Within r2SCAN+rVV10, a loss peak (mostly the antisymmetric C-H stretch of CH3 bonded to Si) in the infrared difference spectrum (after less before, reacting groups only, field normal to the surface, 20 cm-1 line width) of the step O-H* + O-SiMe2(NMe2)* → (O)2SiMe2* + HNMe2 (earlier: SiMe2(NMe2)2 binds at O-H and loses NMe2 as HNMe2) on a-SiO2 with 4.1 surface OH sites per nm² (1.5 nm² surface cell) (remark: such values missed their lab check in r2SCAN+rVV10; one small patch, and a learned potential made the glass; the product may have lower forms) is found to have a harmonic normal-mode frequency of 3099 1/cm.